First-principles data

Within DFT-r2SCAN, a (100) film of LuAu3 (about 7 Å thick, with Pd for the outermost Au) is found to have an electronic density of states near the Fermi level (within about 0.2 eV) of 0.369 states/eV per atom.